compound & space group & case & functional & remark & result \\
\hline
Ir(111)-(2×2)-O (θ = 1/4, fcc sites) & - & surface Ir atom (bonded to O and 9 Ir, and to O of the adsorbate; 1.2 Å below the adsorbate-free surface's top heavy atom; one of 3 alike) beside reacted N2O (split into N2 (on Ir) and O (on Ir)), coverage 0.98 per nm² & r2SCAN+rVV10 & other products may be lower & d(Ir–O) 2.06 angstrom; smallest bond length d(Ir–Ir) 2.61 angstrom; longest Ir–Ir bond length 2.85 angstrom; bond length between surface Ir and adsorbate O 2.06 angstrom \\
the gas-phase dissociative electron attachment e⁻ + Rh(EtCp)(CO)2 → Rh(CO)2⁻ + EtCp & - & - & B2GP-PLYP-D3(BJ)//ωB97X-D3(BJ) & not checked against measurements & 0 K thermochemical threshold energy 1.60 eV \\
reaction Me-amd* → CH3CNCH3* + CH3N* on Al/Sc-terminated Al3Sc(111) & - & Me-amd: N,N'-dimethylacetamidinate & optB88-vdW//rev-vdW-DF2 & the same calculation in rev-vdW-DF2 missed its lab check & activation energy from the adsorbed reactant 0.33 eV \\
OH- and NH-terminated β-Si3N4(0001) (6.0 OH/nm², 6.0 NH/nm²) & - & reaction O-H* + HfCl4 → O-HfCl3* + HCl at a full inhibitor layer of bis(dimethylamino)dimethylsilane (bound by SiMe2(NMe2)2 + H* → SiC4H12N* + C2H7N; 2.0 per nm²), less one molecule per cell,, 1.50 nm² cell & HSE06-D3(BJ)//r2SCAN+rVV10 & not checked against measurements; from a constrained structure, not a true saddle; the slab has a lower form & transition-state energy relative to the separated reactants -0.34 eV; ΔE‡ (from the adsorbed state) 1.53 eV; inhibitor-induced shift in transition-state energy (inhibited minus uninhibited surface, each at its best site) -0.36 eV \\
orthorhombic disilicon dinitride oxide (Si2ON2) & Cmc2_1 & Ti-on-Si substitution (TiSi) & G0W0@r2SCAN + r2SCAN relaxation energies & less sure for a partly filled d or f shell; an unsure finite-size correction; a charge may not be stable; the host's gap may be too narrow; not converged with the cell's size; not checked against measurements & (−2/−3) defect level above the top of the valence band 6.85 eV \\
a-InGaZnO (In:Ga:Zn = 2:1:3) & - & Zn atom (bonded to 4 O; to 3 O without the defect; 2.38 Å from the defect) at interstitial H (charge -1; as a hydroxyl; nearest metals Zn at 2.4 Å, Ga at 2.5 Å, In at 2.7 Å, In at 2.7 Å and In at 2.7 Å) & r2SCAN & not checked against measurements; a learned potential made the glass; metals trap two of the electrons, and in HSE06 such forms are almost never as stable as charge +1; includes a lasting rearrangement of the glass; without the cell's charged background, about 0.2 eV higher per unit of positive charge; with the core hole its sign may differ & Zn 1s BE shift (initial state only) vs. mean Zn BE of the defect-free film 0.21 eV; initial-state Zn 1s core-level binding energy shift relative to the same atom in the defect-free structure -0.72 eV \\
CHNC(CH3)NC on Rh(111) & - & - & rev-vdW-DF2 & - & q_ads (Bader) -0.54 e; work function change upon adsorption at one adsorbate per 1.01 nm² -0.76 eV; highest-frequency harmonic mode of the adsorbate 3069 cm^-1 \\
gas-phase reaction TaF4(OiPr) → TaHF4 + Me2CO & - & - & transition-state theory on CCSD(T)//ωB97M-V & not checked against measurements; the saddle lies below the separated products & log10(k∞/s⁻¹) at 200 °C -6.9; log10(k∞/s⁻¹) at 300 °C -3.5; log10(k∞/s⁻¹) at 400 °C -1.1 \\
isolated neutral K–Co diatomic system & - & lowest electronic state found, head-on collision, by centre-of-mass energy & scalar-relativistic PBE0 & not checked against measurements & distance of closest approach at 1000 eV 0.4968 angstrom; distance of closest approach at 3000 eV 0.3316 angstrom \\
HCHO(ads) → CH2(ads) + O(ads) on the Ru(0001) surface & - & - & optB88-vdW//rev-vdW-DF2 & not checked against measurements & reaction energy with each species adsorbed separately -1.08 eV \\
gaseous AsMe2(NHMe) & - & name: dimethyl(methylamino)arsine & ωB97X-D3(BJ) & - & zero-point energy correction 3.521 eV \\
vapor-phase elimination of atomic O from POBr to give PBr & - & - & ωB97M-V//ωB97X-D3(BJ) & not checked against measurements & D_0 6.53 eV \\